{"compound": "tetragonal Mn-Pt-Cu compound MnPt2Cu", "space_group": "P4/mmm, tetragonal", "method": "r²SCAN", "net magnetic moment μ [μB per atom]": 0.0}
{"compound": "monoclinic Be2Ge2AsP3", "space_group": "C2, monoclinic", "method": "HSE", "net magnetic moment μ [μB per atom]": 0.0}
{"compound": "1T-ZrS2", "space_group": "P-3m1", "method": "r²SCAN", "net magnetic moment μ [μB per atom]": 0.0}
{"compound": "Sr3AlO4F", "space_group": "P4/nmm", "method": "r²SCAN+rVV10", "net magnetic moment μ [μB per atom]": 0.0}
{"compound": "monoclinic scandium vanadium oxide Sc7VO12", "space_group": "C2/c, monoclinic", "method": "HSE", "remark": "the magnetic order is undecided", "net magnetic moment μ [μB per atom]": 0.0}
{"compound": "Th6Zn3Ga2Al2Si7", "space_group": "P3m1", "method": "r²SCAN", "net magnetic moment μ [μB per atom]": 0.0}
{"compound": "tetragonal Th3C4Sb", "space_group": "I-42m, tetragonal", "method": "r²SCAN+rVV10", "net magnetic moment μ [μB per atom]": 0.0}
{"compound": "monoclinic Fe-Al compound Fe2Al3", "space_group": "C2/m, monoclinic", "method": "r²SCAN", "net magnetic moment μ [μB per atom]": 0.0}
{"compound": "rhombohedral strontium iridium oxide Sr3Ir2O9", "space_group": "R-3c, rhombohedral", "method": "r²SCAN", "net magnetic moment μ [μB per atom]": 0.0}
{"compound": "rhombohedral Ba10Ge2O11", "space_group": "R-3m, rhombohedral", "method": "r²SCAN+rVV10", "net magnetic moment μ [μB per atom]": 0.0}
{"compound": "C15 LaIr2", "method": "r²SCAN+rVV10", "net magnetic moment μ [μB per atom]": 0.0}
{"compound": "rhombohedral chromium vanadium oxide Cr3VO6", "space_group": "R-3, rhombohedral", "method": "r²SCAN+U", "net magnetic moment μ [μB per atom]": 0.0}
{"compound": "low-temperature orthorhombic La2NiO4", "method": "r²SCAN+U+rVV10", "net magnetic moment μ [μB per atom]": 0.0}
{"compound": "monoclinic FeCo2Ge2As4", "space_group": "P21/c, monoclinic", "method": "r²SCAN", "net magnetic moment μ [μB per atom]": 0.0}
{"compound": "monoclinic zinc palladium tin oxide Zn16PdSn7O32", "space_group": "C2/m, monoclinic", "method": "r²SCANh", "net magnetic moment μ [μB per atom]": 0.0}
{"compound": "rhombohedral scandium hafnium carbide Sc6Hf21C25", "space_group": "R-3m, rhombohedral", "method": "GGA-PBEsol", "net magnetic moment μ [μB per atom]": 0.0}